crystal  symmetry  system  method  remark  result
Au<sub>3</sub>BaSi  R3, No. 146  point defect Va<sub>Si</sub> (q = 0), 35-atom supercell  HSE06  -  density of states within about 0.4 eV of the Fermi level 0.262 states/eV per atom
In<sub>2</sub>Pd(111) surface  Fm-3m, No. 225  d<sub>slab</sub> = 14.7 Å  HISS  doubtful  work function 4.16 eV